Crystal  Symmetry  Theory  Atomic volume [Å³/atom]
Co4H  P-3m1, No. 164  DFT (r2SCAN)  8.9
Sr3Al2P4  C2/c, No. 15  DFT (r2SCAN)  24.9